Simulation summary

compound & space group & system & theory & remark & result \\
\hline
vanadium telluride VTe$_2$ & P$\bar{3}$m1 & - & vdW-DF2 & - & net magnetic moment 0.41 μB/atom \\
Ti2Mg & I4/mmm & - & SCAN & - & volume 18.6 Å³/atom \\
Ba3B2Ti3O12 & P-62m & +0.8% biaxial strain in the (0001) plane & HISS & - & calculated smallest direct gap 4.964 eV \\
In2Ga4PAs5 & Pmm2 & -1.2% uniaxial strain along [001] & GGA-PBEsol & - & volume 23.8 Å³/atom \\
SrCa$_3$Zn$_6$Ga$_2$ intermetallic & R3m & - & GGA-PBEsol & - & density of states within about 0.4 eV of the Fermi level 0.497 states/eV per atom; shear modulus (Hill average) 34.17 GPa; Young's modulus (Hill average) 84.26 GPa; elastic constant C11 99.56 GPa; elastic constant C12 30.64 GPa; elastic constant C13 29.14 GPa \\
CoNi$_2$Ga intermetallic & P4/mmm & [001] axis strained uniaxially by -3% & HSEsol & without LO-TO splitting & highest zone-center phonon frequency 298 cm-1 \\
zinc aluminum indium oxide Zn$_2$Al$_3$InO$_8$ & R$\bar{3}$m & - & GGA-PBEsol & - & bulk modulus 181 GPa \\
barium magnesium fluoride Ba$_2$MgF$_6$ & I4/mmm & biaxially strained by +1.5% in the (001) plane, cell otherwise fixed & B1WC & - & calculated smallest direct gap 8.617 eV \\